tetragonal WSi2 in I4/mmm, migration of the Re interstitial by RPBE on r²SCAN geometries (remark: not checked against measurements; may not be converged with the cell's size) => transition-state solution energy of Re, highest saddle, vs. elemental bulk Re 8.97 eV
tetragonal Ta in P4_2/mnm, migration of the Rh interstitial by r²SCAN (remark: not checked against measurements) => transition-state solution energy of Rh, highest saddle, vs. elemental bulk Rh 3.04 eV
HfB2 in P6/mmm, W migration by the interstitial mechanism by optB86b-vdW on r²SCAN geometries (remark: not checked against measurements; may not be converged with the cell's size; a lower path may be missing) => transition-state solution energy of W, highest saddle, vs. elemental bulk W 15.71 eV
hexagonal TaN in P-62m, migration of the Sn interstitial by r²SCAN (remark: not checked against measurements; may not be converged with the cell's size) => transition-state solution energy of Sn, highest saddle, vs. elemental bulk Sn 15.15 eV
hexagonal Ti in P6_3/mmc, migration of the Li interstitial by optB86b-vdW on r²SCAN geometries (remark: not checked against measurements; a lower path may be missing) => transition-state solution energy of Li, highest saddle, vs. elemental bulk Li 2.92 eV
hexagonal ZrB2 in P6/mmm, migration of the Mn interstitial by PBEsol on r²SCAN geometries (remark: not checked against measurements; may not be converged with the cell's size) => transition-state solution energy of Mn, highest saddle, vs. elemental bulk Mn 9.08 eV
tetragonal MoSi2 in I4/mmm, migration of the Cr interstitial by r²SCAN (remark: not checked against measurements; may not be converged with the cell's size) => transition-state solution energy of Cr, highest saddle, vs. elemental bulk Cr 7.13 eV
tetragonal IrO2 in P4_2/mnm, migration of the In interstitial by RPBE on r²SCAN geometries (remark: not checked against measurements; a structure wasn't relaxed in its final electronic state) => transition-state solution energy of In, highest saddle, vs. elemental bulk In 4.55 eV